We ran r2SCAN+rVV10 on ThBa3Se7 (Imm2, no. 44) and found that its formation enthalpy is -1.92 eV/atom.